- IrKRb2F6 (Fm-3m): r2SCAN shifted to the HSE06 gap + spin-orbit coupling refractive index at long wavelengths 1.50, electronic permittivity 2.26, refractive index at 589 nm 1.51, Abbe number 81, onset of direct absorption at 1 per μm 8.05 eV, calculated onset above band gap 3.64 eV
- CuCrZrS4 (Cm): r2SCAN shifted to the HSE06 gap refractive index at long wavelengths 3.04, electronic permittivity 9.23, refractive index at 589 nm 3.68, birefringence at long wavelengths 0.220, birefringence at 589 nm 0.229, onset of direct absorption at 1 per μm 1.69 eV
- LaAgTeSe (R-3m): r2SCAN+rVV10 shifted to the HSE06 gap refractive index at long wavelengths 2.84, electronic permittivity 8.08, refractive index at 589 nm 3.22, birefringence at long wavelengths 0.055, birefringence at 589 nm 0.116, onset of direct absorption at 1 per μm 2.43 eV
- BaSr3Bi2O (I4mm): r2SCAN+rVV10 shifted to the HSE06 gap refractive index at long wavelengths 2.87, electronic permittivity 8.24, refractive index at 589 nm 3.47, birefringence at long wavelengths 0.098, birefringence at 589 nm 0.037, onset of direct absorption at 1 per μm 1.28 eV
- IrSe2F (C2/m): r2SCAN shifted to the HSE06 gap refractive index at long wavelengths 3.28, electronic permittivity 10.7, refractive index at 589 nm 3.86, birefringence at long wavelengths 0.657, birefringence at 589 nm 2.047, onset of direct absorption at 1 per μm 1.43 eV
- NpYb6O12 (R-3): r2SCAN shifted to the HSE06 gap refractive index at long wavelengths 2.02, electronic permittivity 4.08, refractive index at 589 nm 2.07, birefringence at long wavelengths 0.050, birefringence at 589 nm 0.052, Abbe number 27
- Si(NH3)2F4·2NH3 (Cmce): r2SCAN+rVV10 shifted to the HSE06 gap refractive index at long wavelengths 1.42, electronic permittivity 2.02, refractive index at 589 nm 1.43, birefringence at long wavelengths 0.024, birefringence at 589 nm 0.026, Abbe number 90
- Er2NCl3 (C2/m): r2SCAN+rVV10 shifted to the HSE06 gap refractive index at long wavelengths 1.99, electronic permittivity 3.97, refractive index at 589 nm 2.04, birefringence at long wavelengths 0.054, birefringence at 589 nm 0.061, Abbe number 29
- ordered Sr0.5Ca2.5P2 (C2/m): r2SCAN+rVV10 shifted to the HSE06 gap refractive index at long wavelengths 2.62, electronic permittivity 6.87, refractive index at 589 nm 3.06, birefringence at long wavelengths 0.044, birefringence at 589 nm 0.125, onset of direct absorption at 1 per μm 1.88 eV
- Al2O3 (alumina) (P21/c): r2SCAN shifted to the HSE06 gap refractive index at long wavelengths 1.68, electronic permittivity 2.83, refractive index at 589 nm 1.70, birefringence at long wavelengths 0.011, birefringence at 589 nm 0.011, Abbe number 75; vs experiment: Al2O3 (corundum, R-3c): size of the birefringence = 0.008 (ruby and sapphire varieties); Al2O3 (phase not stated): refractive index = 1.7 (mean value over 0.22-4.5 um), electronic permittivity = 3.1 (square of refractive index)
- K5LaO4 (Immm): r2SCAN shifted to the HSE06 gap refractive index at long wavelengths 1.76, electronic permittivity 3.11, refractive index at 589 nm 1.83, birefringence at long wavelengths 0.030, birefringence at 589 nm 0.038, Abbe number 14
- Sn3In4O12 (P1): r2SCAN shifted to the HSE06 gap refractive index at long wavelengths 2.01, electronic permittivity 4.03, refractive index at 589 nm 2.07, birefringence at long wavelengths 0.005, birefringence at 589 nm 0.005, Abbe number 21
- UPaLi2N4 (I-4m2): r2SCAN shifted to the HSE06 gap refractive index at long wavelengths 2.58, electronic permittivity 6.66, refractive index at 589 nm 2.77, birefringence at long wavelengths 0.006, birefringence at 589 nm 0.035, onset of direct absorption at 1 per μm 2.55 eV
- Y2GeTaN5 (Cmc21): r2SCAN shifted to the HSE06 gap refractive index at long wavelengths 2.81, electronic permittivity 7.89, refractive index at 589 nm 3.04, birefringence at long wavelengths 0.256, birefringence at 589 nm 0.246, onset of direct absorption at 1 per μm 1.71 eV
- Na2ZrSb2Se6 (C2/m): r2SCAN+rVV10 shifted to the HSE06 gap refractive index at long wavelengths 3.33, electronic permittivity 11.1, refractive index at 589 nm 4.35, birefringence at long wavelengths 0.856, birefringence at 589 nm 2.021, onset of direct absorption at 1 per μm 1.72 eV
- OsTlO3 (R-3): r2SCAN+rVV10 shifted to the HSE06 gap refractive index at long wavelengths 2.75, electronic permittivity 7.56, refractive index at 589 nm 3.75, birefringence at long wavelengths 0.469, birefringence at 589 nm 1.221, onset of direct absorption at 1 per μm 2.04 eV
- PuAc2K3S6 (C2/m): r2SCAN+rVV10 shifted to the HSE06 gap refractive index at long wavelengths 2.00, electronic permittivity 4.00, refractive index at 589 nm 2.06, birefringence at long wavelengths 0.111, birefringence at 589 nm 0.130, Abbe number 24
- Sc3YO6 (P21/m): r2SCAN shifted to the HSE06 gap refractive index at long wavelengths 2.04, electronic permittivity 4.17, refractive index at 589 nm 2.08, birefringence at long wavelengths 0.067, birefringence at 589 nm 0.071, Abbe number 39
- CrKP2Se2S5 (C2): r2SCAN+rVV10 shifted to the HSE06 gap refractive index at long wavelengths 2.39, electronic permittivity 5.69, refractive index at 589 nm 2.55, birefringence at long wavelengths 0.162, birefringence at 589 nm 0.221, Abbe number 9.2
- Bi3LiO4At2 (Amm2): r2SCAN shifted to the HSE06 gap refractive index at long wavelengths 2.58, electronic permittivity 6.67, refractive index at 589 nm 2.84, birefringence at long wavelengths 0.163, birefringence at 589 nm 0.278, onset of direct absorption at 1 per μm 2.40 eV
- C4H6N6O5 (P21): r2SCAN+rVV10 shifted to the HSE06 gap refractive index at long wavelengths 1.76, electronic permittivity 3.09, refractive index at 589 nm 1.82, birefringence at long wavelengths 0.211, birefringence at 589 nm 0.290, Abbe number 13
- CsYSeO3Cl2 (P21/c): r2SCAN+rVV10 shifted to the HSE06 gap refractive index at long wavelengths 1.68, electronic permittivity 2.84, refractive index at 589 nm 1.71, birefringence at long wavelengths 0.048, birefringence at 589 nm 0.051, Abbe number 44
- mullite-type Al4Bi2O9: r2SCAN shifted to the HSE06 gap refractive index at long wavelengths 1.96, electronic permittivity 3.84, refractive index at 589 nm 2.00, birefringence at long wavelengths 0.040, birefringence at 589 nm 0.040, Abbe number 31
- TlSnF7 (P21/c): r2SCAN shifted to the HSE06 gap refractive index at long wavelengths 1.57, electronic permittivity 2.47, refractive index at 589 nm 1.59, birefringence at long wavelengths 0.015, birefringence at 589 nm 0.016, Abbe number 37
- Al4PbO7 (Pmn21): r2SCAN shifted to the HSE06 gap refractive index at long wavelengths 1.73, electronic permittivity 2.99, refractive index at 589 nm 1.76, birefringence at long wavelengths 0.017, birefringence at 589 nm 0.018, Abbe number 39
- La2GeS5 (P21/c): r2SCAN shifted to the HSE06 gap refractive index at long wavelengths 2.51, electronic permittivity 6.30, refractive index at 589 nm 2.66, birefringence at long wavelengths 0.102, birefringence at 589 nm 0.125, Abbe number 13
- MgMn2(PO4)2 (C2/c): r2SCAN+U shifted to the HSE06 gap refractive index at long wavelengths 1.68, electronic permittivity 2.82, refractive index at 589 nm 1.69, birefringence at long wavelengths 0.003, birefringence at 589 nm 0.003, Abbe number 63
- C16H15NOS (P1): r2SCAN+rVV10 shifted to the HSE06 gap refractive index at long wavelengths 1.87, electronic permittivity 3.51, refractive index at 589 nm 1.97, birefringence at long wavelengths 0.483, birefringence at 589 nm 0.643, Abbe number 9.5
- MnF4 (manganese tetrafluoride) (Pnma): r2SCAN+U+rVV10 shifted to the HSE06 gap refractive index at long wavelengths 1.69, electronic permittivity 2.84, refractive index at 589 nm 1.72, birefringence at long wavelengths 0.100, birefringence at 589 nm 0.102, Abbe number 24
- Mg2AgRbF6 (P4/mmm): r2SCAN shifted to the HSE06 gap refractive index at long wavelengths 1.50, electronic permittivity 2.26, refractive index at 589 nm 1.51, birefringence at long wavelengths 0.001, birefringence at 589 nm 0.001, Abbe number 87
- Mn3OF5 (P1): r2SCAN+U shifted to the HSE06 gap refractive index at long wavelengths 1.89, electronic permittivity 3.56, refractive index at 589 nm 2.28, birefringence at long wavelengths 0.260, birefringence at 589 nm 1.210, onset of direct absorption at 1 per μm 1.77 eV
- TiBi3Ag3S8 (R-3m): r2SCAN shifted to the HSE06 gap + spin-orbit coupling refractive index at long wavelengths 3.94, electronic permittivity 15.5, refractive index at 589 nm 4.04, birefringence at long wavelengths 0.760, birefringence at 589 nm 0.301, onset of direct absorption at 1 per μm 1.16 eV